- Hf5Te6Se2 [C2/m]: DFT (PBEsol) mean density of states in a window of roughly ±0.4 eV centred on E_F 0.467 states/eV per atom
- Lu2NO [R-3m]: BEEF-vdW mean density of states in a window of roughly ±0.4 eV centred on E_F 0.228 states/eV per atom
- NbMoWPt2Si6 [P1]: HSEsol (remark: doubtful: the average over energy may be far from the value at the Fermi level itself, and can even change the other way) mean density of states in a window of roughly ±0.4 eV centred on E_F 0.351 states/eV per atom
- Ni6Al5Ge [Cmmm]: r2SCAN+rVV10 mean density of states in a window of roughly ±0.4 eV centred on E_F 0.383 states/eV per atom
- SnPb14Si [R3m]: DFT (PBEsol) mean density of states in a window of roughly ±0.4 eV centred on E_F 0.299 states/eV per atom
- HfSnTe4 [P-3m1]: HSE12 mean density of states in a window of roughly ±0.4 eV centred on E_F 0.130 states/eV per atom
- CuPbF6 [P-3]: WC (remark: doubtful) mean density of states in a window of roughly ±0.4 eV centred on E_F 0.224 states/eV per atom, spin polarization near the Fermi level -44.83 %, maximum local spin moment 0.623 μ_B
- MnPd4Pt [C2/m], +1% biaxial strain in the (001) plane: DFT (PBEsol) mean density of states in a window of roughly ±0.4 eV centred on E_F 1.098 states/eV per atom, maximum local spin moment 3.922 μ_B, strain energy 3.315 meV atom⁻¹, mean in-plane normal stress in the tension-positive convention 3.381 GPa
- HfPtCuIn [P42/mmc]: DFT (PBEsol) mean density of states in a window of roughly ±0.4 eV centred on E_F 0.509 states/eV per atom, energy relative to the ordered F-43m structure 150.2 meV atom⁻¹
- Pt3AuSn8 [R-3], at 6 GPa: revTPSS mean density of states in a window of roughly ±0.4 eV centred on E_F 0.478 states/eV per atom
- Sc2Fe2CSn2 [C2/m], spins ferromagnetic: r2SCAN meta-GGA mean density of states in a window of roughly ±0.4 eV centred on E_F 0.421 states/eV per atom, spin polarization near the Fermi level -8.66 %, maximum local spin moment 2.712 μ_B
- Ti3ZrBi2P2 [P-6m2], P3m1 order with 23% unlike pairs: r2SCAN-L (remark: doubtful: a label or description may not fit the structure that was computed) mean density of states in a window of roughly ±0.4 eV centred on E_F 0.529 states/eV per atom
- Zr8SiC3 [R-3m], at 4 GPa: DFT (PBEsol) mean density of states in a window of roughly ±0.4 eV centred on E_F 0.560 states/eV per atom
- Au3InSb2 [Cmcm], +2% uniaxial strain along [100]: WC mean density of states in a window of roughly ±0.4 eV centred on E_F 0.376 states/eV per atom
- Ba5Sr3Ca2Zn2 [I4mm], I4mm order with 47% unlike pairs: HSE06 hybrid DFT mean density of states in a window of roughly ±0.4 eV centred on E_F 0.977 states/eV per atom
- Mo3Co4Ni5 [P4/mmm], -1.5% uniaxial strain along [110]: revTPSS mean density of states in a window of roughly ±0.4 eV centred on E_F 1.290 states/eV per atom
- SrCuO6I [P-31c]: mBEEF mean density of states in a window of roughly ±0.4 eV centred on E_F 0.552 states/eV per atom
- SrMoO3 [Imma], +1.6% biaxial strain in the (001) plane, other dimensions held: HSE03 mean density of states in a window of roughly ±0.4 eV centred on E_F 0.340 states/eV per atom, strain energy 8.692 meV atom⁻¹, mean in-plane normal stress in the tension-positive convention 6.805 GPa
- Au7In2Ga2 [C2/m], at 10 GPa: DFT (PBEsol) (remark: doubtful: the cell's symmetry or starting geometry may have kept it from a lower structure) mean density of states in a window of roughly ±0.4 eV centred on E_F 0.258 states/eV per atom
- lanthanum hexaboride [P4/mmm], on the lattice of PuB6: rVV10 mean density of states in a window of roughly ±0.4 eV centred on E_F 0.140 states/eV per atom
- Nb2Co4AlGa [P4/mmm], P4/mmm order with 67% unlike pairs: r2SCAN meta-GGA mean density of states in a window of roughly ±0.4 eV centred on E_F 0.403 states/eV per atom, spin polarization near the Fermi level 82.04 %, maximum local spin moment 1.171 μ_B, energy difference ΔE with respect to the P4/mmm arrangement having 100% dissimilar-atom pairs 164.0 meV atom⁻¹
- W3FeCo4 [I4/mmm], on the lattice of Cr3FeCo4: r2SCAN meta-GGA mean density of states in a window of roughly ±0.4 eV centred on E_F 0.808 states/eV per atom
- NbVZr2Ti4As4 [Amm2]: HSEsol mean density of states in a window of roughly ±0.4 eV centred on E_F 0.419 states/eV per atom, spin polarization near the Fermi level 6.40 %, maximum local spin moment 2.240 μ_B
- Sc3As2Se [P63/mmc]: DFT (PBEsol) mean density of states in a window of roughly ±0.4 eV centred on E_F 0.308 states/eV per atom